Calculated properties

crystal	system	method	remark	result
amorphous ternary oxide containing gallium and zinc in a mole ratio of 5 to 1	O atom (neighbours Ga at 1.84 Å (which has 4 O), Ga at 1.84 Å (3 O), Zn at 1.89 Å (4 O); 2.61 Å from the defect) at an O vacancy holding one H (charge -1; as H on metal; the missing O was bonded to 3 Ga; nearest metals Ga at 1.8 Å, Ga at 1.8 Å, Ga at 1.9 Å, Zn at 3.6 Å and Ga at 3.6 Å)	LAK on r2SCAN geometries	such values missed their lab check; a learned potential made the glass; metals trap two of the electrons	¹⁷O quadrupolar coupling constant C_Q 4.01 MHz; quadrupolar asymmetry parameter ηQ 0.62
a-In–Ga–Zn–O with cation ratio In:Ga:Zn = 1:2:1	O atom (bonded to 2 Ga and 2 Zn; to 2 Ga and 1 Zn without the defect; 2.58 Å from the defect) at an O vacancy holding two H (charge +2; as one H on metal and a hydroxyl; the missing O was bonded to 2 Ga and 1 Zn; nearest metals Ga at 1.7 Å, Zn at 2.1 Å, Ga at 2.9 Å, Ga at 3.1 Å and Zn at 3.3 Å)	DFT-r2SCAN	such values missed their lab check; a learned potential made the glass; includes a lasting rearrangement of the glass; the sign means little, as η is near 1	¹⁷O quadrupolar coupling constant C_Q 3.38 MHz; quadrupolar asymmetry parameter ηQ 0.95
a-In–Ga–Zn–O with cation ratio In:Ga:Zn = 5:1:3	O atom (of a hydroxyl; neighbours In at 2.20 Å (which has 5 O), In at 2.21 Å (6 O), Zn at 2.38 Å (5 O); H at 0.965 Å; 0.97 Å from the defect) at interstitial H (charge -1; as a hydroxyl; nearest metals Zn at 2.6 Å, Zn at 2.6 Å, In at 2.6 Å, In at 2.6 Å and Ga at 2.7 Å)	HSE06 on r2SCAN geometries	such values missed their lab check; a learned potential made the glass; metals trap two of the electrons, and in HSE06 such forms are almost never as stable as charge +1; includes a lasting rearrangement of the glass	¹⁷O quadrupolar coupling constant C_Q -6.15 MHz; quadrupolar asymmetry parameter ηQ 0.28
am-In₂O₃	O atom (neighbours In at 2.06 Å (which has 5 O), In at 2.17 Å (6 O), In at 2.20 Å (4 O); 2.69 Å from the defect) at an O vacancy with one H 2.8 Å away (charge -1; as H on metal; the missing O was bonded to 4 In; the metals nearest to the vacant site are In at 1.8 Å, In at 2.1 Å, In at 2.1 Å, In at 2.6 Å and In at 3.7 Å)	DFT-r2SCAN	such values missed their lab check; a learned potential made the glass; it may ionize in a larger cell; metals trap two of the electrons, and in HSE06 such forms are almost never as stable as charge +1	¹⁷O quadrupolar coupling constant C_Q 3.63 MHz; quadrupolar asymmetry parameter ηQ 0.02
amorphous ternary oxide containing gallium and zinc in a mole ratio of 2 to 1	O atom (bonded to 2 Ga and 2 Zn; 2.10 Å from the defect) at interstitial H (charge +1; as a hydroxyl; nearest metals Ga at 2.3 Å, Zn at 2.6 Å, Zn at 2.6 Å, Ga at 3.0 Å and Zn at 3.3 Å)	LAK on r2SCAN geometries	such values missed their lab check; a learned potential made the glass; the sign means little, as η is near 1	¹⁷O quadrupolar coupling constant C_Q -3.28 MHz
a-In–Ga–Zn–O with cation ratio In:Ga:Zn = 2:1:3	O atom (bonded to 2 In, 1 Ga and 1 Zn; 3.16 Å from the defect) at an O vacancy (charge +2; the missing O was bonded to 3 In and 1 Zn; nearest metals In at 2.1 Å, In at 2.4 Å, In at 2.7 Å, Zn at 2.8 Å and Zn at 3.4 Å)	LAK on r2SCAN geometries	such values missed their lab check; a learned potential made the glass; includes a lasting rearrangement of the glass	¹⁷O quadrupolar coupling constant C_Q 1.55 MHz
amorphous In-Ga-Zn oxide (In:Ga:Zn = 1:3:2)	O atom (bonded to 1 In and 2 Ga; 2.95 Å from the defect) at an O vacancy holding one H (charge +1; as H on metal; the missing O was bonded to 2 Ga and 1 Zn; nearest metals Ga at 1.8 Å, Zn at 2.0 Å, Ga at 2.8 Å, Zn at 3.3 Å and Ga at 3.5 Å)	LAK on r2SCAN geometries	such values missed their lab check; a learned potential made the glass; includes a lasting rearrangement of the glass	¹⁷O quadrupolar coupling constant C_Q 4.99 MHz
amorphous ternary oxide containing indium and zinc in a mole ratio of 2 to 1	O atom (bonded to 3 In and 1 Zn at 2.16 to 2.32 Å), pristine, quenched model 6	DFT-r2SCAN	such values missed their lab check; a learned potential made the glass	¹⁷O quadrupolar coupling constant C_Q -2.86 MHz; quadrupolar asymmetry parameter ηQ 0.57